Calculated properties

a shorted capacitor of polar (Pca21) Hf0.5Zr0.5O2 (001) between O-ended RuO2(100) electrodes, 8 cation planes thick, ordered alloy, rutile RuO2 strained to fit the film, abrupt single-domain model, polarization counted from cubic fluorite, with 1/2 O removed and 1/2 F added for each outermost cation at its top interface, polarized away from the top interface
functional: spin-polarized r2SCAN+rVV10 on geometries relaxed without spin
remark: not checked against measurements; an energy is sensitive to spin; the reference film became distorted at an interface; includes any change in the interface's reconstruction
energy change from the stoichiometric interface (relative to O2 and F2 at 0 K, uncorrected): -1.84 eV per O replaced

polar Pca2_1 Hf₀.₅Zr₀.₅O₂(001) slab between the Ta faces of two TaN(111) electrodes shorted together, 8 cation planes thick, ordered alloy, rock-salt TaN strained to fit the film, abrupt single-domain model, polarization counted from cubic fluorite, with 1/2 O removed and 1/2 F added for each outermost cation at its top interface, polarized away from the top interface
functional: LDA on r2SCAN+rVV10 geometries
remark: not checked against measurements; an electrode reconstructed in the reference capacitor; includes any change in the interface's reconstruction
energy change from the stoichiometric interface (relative to O2 and F2 at 0 K, uncorrected): 0.72 eV per O replaced

polar Pca2_1 Hf₀.₅Zr₀.₅O₂(001) slab between the O faces of two IrO₂(100) electrodes shorted together, 8 cation planes thick, ordered alloy, rutile IrO2 strained to fit the film, abrupt single-domain model, polarization counted from cubic fluorite, with 1/2 O removed and 1/2 F added for each outermost cation at its top interface, polarized toward the top interface
functional: spin-polarized r2SCAN+rVV10 on geometries relaxed without spin
remark: not checked against measurements; an electrode reconstructed; the film became distorted at an interface; the reference film became distorted at an interface; includes any change in the interface's reconstruction
energy change from the stoichiometric interface (relative to O2 and F2 at 0 K, uncorrected): -0.95 eV per O replaced